Simulation summary

Q: What does r2SCAN on HSE06 geometries give for La on Zr's site next to interstitial H in monoclinic ZrO2 [P21/c] (charge -1, spin 1/2, about C1 symmetry, nucleus: Zr with 7 O at 2.09 to 2.27 Å, 3.32 Å from the atom with the most spin) (remark: hardly checked against measurements for such a metal; this charge is never the stable one; the orbital term is left out, and may be large; the isotropic part lacks core polarization; in a test radical the isotropic part was over 25% off the all-electron value)?
A: The b(⁹¹Zr) (axial hf coupling, A∥ = a + 2b) is -5.10 MHz.